DFT results

Within r2SCAN, Re at the Σ11 (332)[1-10] STGB in bcc Mo (substitutional at a Mo site 3.8 Å from the GB plane, one solute per 0.93 nm²) (remark: this method missed its lab check) is found to have an E_seg vs. substitutional solute in bulk Mo (E_seg < 0: segregation favored) of -0.07 eV.

Within PBEsol, sulfur at the coincidence-lattice interface of molybdenum (110) with the nitrogen-terminated (111) face of TiN (solute coverage 1 atom per 0.98 nm², 14:13 coincidence cell, 0.8° rotation, TiN strained 0.2% and -2.7%) (remark: not checked against measurements; an idealized interface, with no sites tried inside the TiN) is found to have a min E_seg vs. substitutional solute in bulk Mo (E_seg < 0: segregation favored) of -0.33 eV.

Within r2SCAN, Al at the Mo(110)/Ru(0001) coincidence interface (substituting on the most compressed Mo site, one solute atom per 1.05 nm², matched at 15:16 surface cells, rotated by 24.7°, Ru strained by 3% and 0.9%) (remark: not checked against measurements; an idealized interface, with no sites tried inside the Ru) is found to have an E_seg vs. substitutional solute in bulk Mo (E_seg < 0: segregation favored) of -0.16 eV.

Co at the Mo(110)/TaN(0001) coincidence interface with Ta-terminated WC-type TaN (solute at the most open of the Mo sites, 1.05 nm² of interface per solute, matching 15:14 surface unit cells, rotated 0.4°, TaN at 1.4% and -0.7% strain) was studied in r2SCAN (remark: not checked against measurements; an idealized interface, with no sites tried inside the TaN), where its E_seg vs. substitutional solute in bulk Mo (E_seg < 0: segregation favored) equals 0.02 eV.